DFT results

- LaLuGa2O6 (P4/mmm): HSE06@PBE calculated minimum direct band gap 5.005 eV
- NaNbO2 (P63/mmc, #194): AM05 calculated minimum direct band gap 1.655 eV
- KScF4 (I-4m2): B3LYP calculated minimum direct band gap 8.284 eV
- HfSnSe4 (P-3m1, #164), biaxial ε∥ = +0.8%, (0001) plane: HSE06@PBE calculated minimum direct band gap 1.722 eV
- Sn2Ge3S2Te3 (Cm, #8), uniaxial [010] strain of -0.8%: PBE0@PBE calculated minimum direct band gap 1.397 eV
- sphalerite (ZnS), uniaxial [110] strain of -1%: GW (G0W0 from PBE) calculated minimum direct band gap 3.108 eV; vs expt.: unstrained ZnS (β, F-43m): band gap 3.54 eV (300 K)
- BaHCl (P4/nmm): GW (G0W0 from LDA) calculated minimum direct band gap 5.476 eV
- ScGe2SbTe5 (P3m1, #156), (0001)-plane biaxial strain: +1%, cell clamped out of plane: r2SCAN meta-GGA calculated minimum direct band gap 0.403 eV
- Hf2SSe3, 2D form: GGA-PBE calculated minimum direct band gap 0.732 eV
- RbAlH4 (I-4m2, #119): rSCAN calculated minimum direct band gap 4.825 eV
- Al3P2As (P3m1, #156): optB88-vdW calculated minimum direct band gap 2.496 eV
- PbZrO3 (P4mm, #99): HSE03 calculated minimum direct band gap 3.495 eV
- cuprite Cu2O: r2SCAN+D3(BJ) calculated minimum direct band gap 0.827 eV; vs expt.: band gap 2.2 eV (cuprite)
- TaNbO5 (P21/m, #11), -3.6% strain along the [010] axis, no transverse cell relaxation: GGA-PBE calculated minimum direct band gap 2.969 eV
- Sr2SbTaO6 (I4/m), on the lattice of Ca2SbTaO6: HSE06@PBE calculated minimum direct band gap 2.716 eV
- HfZrSn3S5Se5 (P3m1): r2SCAN+rVV10 calculated minimum direct band gap 1.098 eV
- Ga2AlP2Sb (Cm, #8): HSE06@PBE calculated minimum direct band gap 1.520 eV
- Pb2ZrTiO6 (Pmm2, #25), (001)-plane biaxial strain: +1%, cell clamped out of plane: GGA-PBEsol calculated minimum direct band gap 2.288 eV
- hexagonal Lu2O3, biaxial ε∥ = +0.75%, (0001) plane: HSE06@PBE calculated minimum direct band gap 5.783 eV; vs expt.: unstrained Lu2O3 (Ia-3): band gap 5.5 eV
- Au2ZnSiS4 (I-42m, #121), at a pressure of 4 GPa: GGA-PBEsol calculated minimum direct band gap 0.443 eV
- Pb3Zr2O7 (I4/mmm, #139), at a pressure of 12 GPa: r2SCAN meta-GGA calculated minimum direct band gap 2.435 eV
- CdZnO2 (P3m1, #156): HSE03 calculated minimum direct band gap 1.024 eV
- InGaAl6N8 (Pm), +2.4% uniaxial strain along [010], other dimensions held: HSE06@PBE calculated minimum direct band gap 3.751 eV
- NaLiCl2 (P4/mmm, #123), biaxial ε∥ = -4.5%, (001) plane: GW (G0W0 from PBE) calculated minimum direct band gap 8.464 eV